Simulation summary

| compound | symmetry | system | experimental value | theory | remark | calculated band gap [eV] |
|---|---|---|---|---|---|---|
| CuAl6 | R-3 | - | - | WC | - | 0.00 |
| (101̄0) Hf₂NiAsP surface | P6₃/mmc, No. 194 | thickness t = 6.5 Å | - | r²SCAN | - | 0.00 |
| (010) HgSbTeI surface | Cm, No. 8 | thickness t = 4.2 Å | - | HSE | - | 2.30 |
| (112̄0) BaCu surface | R3̄m, No. 166 | thickness t = 8.7 Å | - | HSE | - | 0.00 |
| Zr₄TeS₇ | Cm, No. 8 | - | - | rVV10 | - | 0.00 |
| (112̄0) NiPtBi₂ surface | P3̄m1, No. 164 | thickness t = 6.4 Å | - | GGA-PBEsol | - | 0.00 |
| (001) CuMnBiSe₃ surface | P2₁/m, No. 11 | thickness t = 16.5 Å | - | HISS | not the ground state | 0.99 |
| RuOs₂Pd₄ | C2/m, No. 12 | - | - | BEEF-vdW | - | 0.00 |
| (112̄0) BaMgAuAg surface | R3m, No. 160 | thickness t = 4.7 Å | - | DFT-LDA | - | 0.00 |
| (112̄0) KRhF₆ surface | R3̄, No. 148 | thickness t = 11.2 Å | - | HSE12s | - | 2.18 |
| (010) K₃BiO₄ surface | P1̄, No. 2 | thickness t = 12.3 Å | - | DFT-LDA | - | 1.30 |
| (112̄0) LaAuSn surface | P6₃mc, No. 186 | thickness t = 9.5 Å | - | HSE03 | - | 0.00 |
| monoclinic bismuth oxide | - | - | band gap = 2.8 eV (approximate) | evGW@r2SCAN | - | 3.21 |
| CaPtH4 | Immm | (001) surface, 10.2 Å film | - | GGA-PBEsol | - | 1.46 |
| SrSnS2 | P21/m | (100) surface, 4.2 Å film | - | r2SCAN+D3(BJ)-ATM | - | 2.31 |
| (110) FrCuAs surface | C2/m, No. 12 | thickness t = 11.9 Å | - | HSE | - | 0.36 |
| RbZnP | P63/mmc | (11-20) surface, 4.1 Å film | - | GGA-PBEsol | - | 1.32 |
| ZrRhZnIn | F4̄3m, No. 216 | - | - | HSE | - | 0.00 |
| WRhNi₂ | P4/mmm, No. 123 | - | - | LDA (VWN) | - | 0.00 |
| Ca3Sn5GeP6 | Cm | - | - | rev-vdW-DF2 | - | 0.00 |
| Y2Sb | P4/nmm | (100) surface, 6.6 Å film | - | HISS+SOC | - | 0.00 |
| (110) InAu₂Sb surface | P4/mmm, No. 123 | thickness t = 11.2 Å | - | rev-vdW-DF2 | - | 0.00 |
| Sc4SbBi3 | P2/c | (010) surface, 8.3 Å film | - | HISS | - | 0.00 |
| (100) NaCa₃Bi₂H surface | Immm, No. 71 | thickness t = 4.6 Å | - | HISS+SOC | - | 1.24 |
| (001) YPdGe₂ surface | Cmcm, No. 63 | thickness t = 8.5 Å | - | HSE | - | 0.00 |
| (010) Nb₃V₅ surface | Cmmm, No. 65 | thickness t = 11.1 Å | - | HSE | - | 0.00 |
| Pt₅Ag₃ | Amm2, No. 38 | - | - | GGA-PBEsol | - | 0.00 |
| Fe₃Pt₂Ni | C2/m, No. 12 | - | - | GAM | - | 0.00 |
| LaPdBi₂ | - | (101) thin film, ca. 8 Å thick, in the ordered crystal's own setting, outermost Bi sites occupied by Sb | - | HSE12 | - | 0.00 |
| (101) Sc₅PtAu₄ surface | P4/mmm, No. 123 | thickness t = 9.9 Å | - | GGA-PBEsol | - | 0.00 |
| PtCu4 | I4/m | (001) surface, 7.4 Å film | - | HSE | - | 0.00 |
| (110) Gd₃CuO₆ surface | P1̄, No. 2 | thickness t = 8.8 Å | - | HSE | doubtful: the cells may differ in a second way, such as a distortion that only some of them made, so their differences needn't come from the stated change | 1.82 |